PBEsol on HSE06 geometries run on aluminum nitride, Zr replacing Al paired with Si replacing Al, charge 0, spin 1, about C1 symmetry, nucleus: Al with 4 N at 1.83 to 1.90 Å, 3.21 Å from the atom with the most spin finished: aluminum-27 nuclear quadrupole coupling eQV_zz/h = -3.74 MHz, spin density integrated over the atom's Voronoi cell = 0.021 electrons